{"formula": "tetragonal Sr2TiRuO6", "sg": "P4/mmm, #123", "case": "N_O (next to 2 Ru), 8.33% N doping", "xc": "GGA-PBE", "lattice constant a [Å]": 5.615, "lattice constant c [Å]": 3.891, "mean distance from the doped site to its 2 nearest neighbours [Å]": 1.777, "change in volume per atom [%]": 0.285}
{"formula": "orthorhombic ordered Zr0.5Ti0.5Si2", "sg": "Amm2, #38", "xc": "GGA-PBEsol", "lattice constant a [Å]": 3.609, "lattice constant b [Å]": 3.596, "lattice constant c [Å]": 14.02, "density [g/cm³]": 4.590, "mean distance to the nearest neighbour [Å]": 2.529, "shortest distance between two atoms [Å]": 2.404}